Computed values

When fluorine in an interstitial position (F_i) in Nb2N (diniobium nitride) [P-31m, no. 162] (additional low-energy F_i geometry, neighbours Nb ×6 and N ×8, nearest pristine-lattice Nb site at 2.18 Å) is calculated with r²SCAN, the minimum F-Nb distance is 2.37 Å and the minimum F-N distance is 2.56 Å.